* Co2AsO6 (C2/m): r2SCAN+U calculated least direct gap 1.94 eV
* V2O2N (C2/c): r2SCAN volume 10 Å³ per atom
* SnGaLi (F-43m): PBE calculated band gap 0.0 eV
* zircon-type CrCaO4: r2SCANh net moment 0.0 μB per atom
* ordered Sr0.5Ca0.5FeO2 (I-42m), gap: own, wavelength: 589, thickness: 500: r2SCAN+U+rVV10 with independent particles and r2SCAN+U+rVV10's gap spread of the onset of absorption between polarisations 0.86 eV, absorption coefficient at 589 nm 2.99 per μm, limiting solar efficiency of a film 500 nm thick 18.3 %, electronic permittivity by independent particles 4.90
* GaAgCs2F6 (R-3m): r2SCAN density 5.14 g/cm³, energy above competing phases 8 meV/atom, cohesive energy 3.93 eV/atom
* Al4Pt4Ce (I4/mmm), compare: elements: LDA volume in LDA 16.46 Å³ per atom, formation energy in LDA -1.005 eV per atom, largest moment on an atom in LDA 0.00 μB
* OsAl2Na5O8 (C2/m): r2SCAN volume 10 Å³ per atom
* Be2SO4F2 (C2), start: r²SCAN: G0W0@r2SCAN least direct gap by G0W0 from r2SCAN 11.32 eV, excess of the least direct gap over the band gap by G0W0 from r2SCAN 0.04 eV
* GaKO2 (P212121): HSE06 calculated least direct gap 4.92 eV
* MnYSrH6 (P4/nmm): PBE calculated band gap 1.2 eV
* Bi2Au2AgK3 (Pm): r2SCAN+rVV10 shear modulus 8 GPa, Young's modulus 20 GPa
* CuAgS (Cmcm): r2SCAN energy given off on taking up O2 3.39 eV per molecule, mass that the first step takes up as O2 31.5 %
* ScPt2Zn (Fm-3m): r2SCAN volume 16 Å³ per atom
* SnPtS (Pca21): r2SCAN+rVV10 density 9.94 g/cm³, energy above competing phases -118 meV/atom, cohesive energy 4.90 eV/atom [experiment: SnPtS (orthorhombic): density = 10.06 g/cm³ (X-ray density)]
* HgSi2O5 (P1): r2SCANh volume 17 Å³ per atom
* Cs2NaGaH6 (Fm-3m): G0W0 with the Bethe-Salpeter equation (from r2SCAN) energy of the lowest direct exciton by G0W0 and the Bethe-Salpeter equation 3.21 eV, calculated binding energy of the exciton that the optical gap counts 0.39 eV
* GaCuGeTe4 (I-4): HSE06 calculated least direct gap 1.26 eV
* Fe6Mn2O11 (P2): r2SCAN+rVV10 energy of formation -1.7 eV per atom
* Pt2Li7As3 (Imm2): r2SCAN bulk modulus 59 GPa
* Al4Nb4Zr2C9 (R-3m): r2SCAN shear modulus 165 GPa, Young's modulus 401 GPa
* TlCdF3 (Pm-3m): HSE06 calculated band gap 5.5 eV
* NbRbTeO6 (P312): r2SCAN+rVV10 density 4.46 g/cm³, cohesive energy 5.04 eV/atom
* CaMnNH (P4/nmm): r2SCAN+rVV10 density 3.81 g/cm³, cohesive energy 3.90 eV/atom
* Mn2Si2P (P-4c2): PBE volume 12 Å³ per atom
* Ir2UGe2 (P4/nmm): r2SCAN largest atomic moment 2.34 μB, magnetisation 0.00 T, size of the spin polarisation at Fermi level 0.0 %, lead of parallel spins over the best other order -125 meV per magnetic atom
* InHgPd3Mg (P4mm): r2SCAN energy of formation -0.5 eV per atom
* FeNa4O2F3 (C2/m): r2SCAN+U (remark: the magnetic order is undecided) net moment 0.5 μB per atom
* ZnCu2Br4 (I-42m): HSE06 calculated band gap 2.9 eV
* Ra2ScNbO6 (Fm-3m): HSE06 calculated band gap 4.2 eV
* Li2ZnB2O5 (P21/c): HSE06 volume 8 Å³ per atom
* K2SnC2O6 (R-3m): r2SCANh net moment 0.0 μB per atom